When Ti3Fe2Zn (P4/mmm, tetragonal) (pressure: 7.5 GPa) is calculated with HSE06, the density of states within about 0.2 eV of the Fermi energy is 0.158 states/eV per atom.
When Cd6MgSe3Te4 (R3m, rhombohedral) is calculated with PBEsol (remark: without LO-TO splitting), the maximum zone-center phonon frequency (no LO-TO splitting) is 300 cm^-1.
When Nb7Ta (I4/mmm, tetragonal) is calculated with PET-MAD-S 1.6 (machine-learned potential), the incompressibility is 108 GPa.
When InGa2Al2P5 (R3m, rhombohedral) is calculated with PET-OMat-S (machine-learned potential), the wavenumber of the lowest-lying optical phonon at the Brillouin zone centre (negative if imaginary) is 48.21 cm^-1, the Tr(κL)/3 at 300 K is 29.18 W/mK, the κL (⊥ c, 300 K) is 36.09 W/mK and the mean phonon thermal conductivity κph at 300 K, excluding phonon-isotope scattering is 29.76 W/mK.
We ran HSE06 on MgHf2Au3 (P4/mmm, tetragonal) and found that its volume is 18.9 A^3/atom.
When ScInC (R-3m, rhombohedral) (same cell size and shape as ScInO) is calculated with HSE06, the density of states within about 0.2 eV of the Fermi energy is 0.393 states/eV per atom.
We ran WC on CaTl2Br4 (C2/m, monoclinic) and found that its orientationally averaged effective hole mass (harmonic average) is 1.031 m_0.
We ran optB88-vdW on TaNb2Hg6In3 (Cmmm, orthorhombic) (remark: doubtful: it includes the strain energy of another functional's geometry) and found that its heat of formation is 0.28 eV/atom.
We ran LAK on Ti4BN3 (Pm-3m) and found that its volume is 10.1 A^3/atom.
When Nb2Mo (I4/mmm, tetragonal) is calculated with r2SCAN, the heat of formation is -0.10 eV/atom.
We ran PBEsol on LiCa4P3N6 (Im-3m) and found that its volume is 14.4 A^3/atom.
We ran HSE06 on Mg2CuAu4 (I4/mmm) and found that its volume is 17.9 A^3/atom.
When SrLaCuGa (F-43m, cubic) is calculated with HSE06, the C44 is 27.47 GPa, the Poisson's ratio from the Hill-averaged bulk and shear moduli is 0.267, the longitudinal wave velocity of the polycrystalline aggregate is 3.642 km s⁻¹, the polycrystalline shear wave velocity is 2.054 km s⁻¹ and the Debye temperature from elastic wave velocities is 226.3 K.
We ran HSEsol on ScAgCuSi (F-43m, cubic) (same cell size and shape as ScAgCuAl) and found that its calculated band gap is 0.00 eV.
We ran r2SCAN+rVV10 on Mg6NiPtPd4 (I4/mmm, tetragonal) and found that its volume is 15.2 A^3/atom.
When PtNi5 (P-6m2, hexagonal) (biaxial ε∥ = +1.5%, (0001) plane) is calculated with r2SCAN (remark: doubtful: the cells may be in different spin or electronic states, so their differences needn't come from the stated change), the wavenumber of the lowest-lying optical phonon at the Brillouin zone centre (negative if imaginary) is 58.49 cm^-1.
When B19 MoRh (Pmma) is calculated with PBEsol, the polycrystalline shear wave velocity is 3.613 km s⁻¹ and the Debye temperature from elastic wave velocities is 494.2 K.
We ran PBEsol on VWSi2C4 (P3m1) (on the lattice of NbWSi2C4) and found that its wavenumber of the lowest-lying optical phonon at the Brillouin zone centre (negative if imaginary) is 91.67 cm^-1.
We ran PBEsol on Cd2HgSeTe2 (Imm2, orthorhombic) (remark: without LO-TO splitting) and found that its maximum zone-center phonon frequency (no LO-TO splitting) is 168 cm^-1.
When SrMgZnIn2 (I-4m2, tetragonal) is calculated with PBEsol, the incompressibility is 43 GPa.
We ran r2SCAN on NaSrInF6 (P312, trigonal) (pressure: 10 GPa) and found that its wavenumber of the lowest-lying optical phonon at the Brillouin zone centre (negative if imaginary) is -96.26 cm^-1, its one-third of the trace of the high-frequency dielectric tensor is 2.125, its directionally averaged long-wavelength refractive index is 1.458 and its linear birefringence (e-ray index minus o-ray index) is -0.022.
We ran PBEsol on Ga3C (R-3m, rhombohedral) and found that its volume is 14.1 A^3/atom.
When MgCd2SSe2 (Cmc21, orthorhombic) is calculated with PBEsol, the electron band mass is 0.14 m_0.
When TiNH (F-43m) (on the lattice of ZrNH) is calculated with rev-vdW-DF2, the wavenumber of the lowest-lying optical phonon at the Brillouin zone centre (negative if imaginary) is -374.8 cm^-1.